Computed values

HSE06-D3(BJ)//r2SCAN+rVV10 gives the reaction SiH3CH3(g) → SiH2CH3* + H* (dissociative adsorption) at neighbouring atoms of two dimers in one row (bare Si and bare Si) on otherwise H-terminated Si(001)-(2×1) (2.36 nm² slab cell) (remark: not checked against measurements) an adsorption energy before reaction (negative if bound) of -0.44 eV and a reaction energy (from the separated reactants to the product) of -2.64 eV.

r2SCAN+rVV10 predicts that antipolar orthorhombic (Pbca) ZrO2 with Ce on 6.25% of the cation sites (clamped to the polar phase's (001) plane at -2% biaxial strain, in its own lowest orientation, one quasi-random Zr30Ce2O64 cell) (remark: not checked against measurements) has an energy relative to the polar Pca21 film of -39.1 meV per formula unit.

r2SCAN-D4//PBE0-D3(BJ) gives the gas-phase reaction [BeEt2]2 → 2 BeEt2 (remark: not checked against measurements) a dissociation enthalpy at 298 K of 110.0 kJ/mol.

r2SCAN meta-GGA gives Mg-Hf co-doped wurtzite Al0.75Sc0.25N with 4.17% Mg and 4.17% Hf on the cation sites (fully relaxed, single Al32Sc12Hf2Mg2N48 SQS) (remark: not checked against measurements) a lattice constant a of 3.257 Å and a lattice constant c of 5.020 Å.

r2SCAN meta-GGA predicts that H interstitial in a stack of monoclinic HfO2(010) between two Pt(111) electrodes (monoclinic HfO2 side of interface 2, 8.8 Å from the outer electrode plane, sheet density 9.4×10¹³ cm⁻²) (remark: one site in one model; only one void was searched; not checked against measurements) has a formation energy at the electrode's Fermi level (against H2 molecules) of 0.65 eV.

r2SCAN+rVV10 on rescaled rev-vdW-DF2 geometries predicts that Mo in place of one Ti atom 4.2 Å below the Al-terminated γ-TiAl(110) surface (indices of the four-atom cell) (remark: the same calculation in rev-vdW-DF2 missed its lab check on pure metals; the slab may have a lower magnetic state) has a substitution energy (Mo taken from solid Mo, Ti returned to solid Ti) of 0.30 eV.

PBEsol + non-self-consistent spin-orbit coupling on rescaled r2SCAN geometries predicts that a free-standing 0.66 nm thick (0001) film of NbSi2 (space group P6222) (3 atomic layers) has a density of states at the Fermi level of 0.742 states/(eV atom).

PBE0-D3(BJ)//ωB97X-D3(BJ) predicts that the removal of one bromine atom from an isolated GaBr3 molecule to leave GaBr2 (remark: not checked against measurements) has a bond dissociation energy at 0 K of 3.45 eV.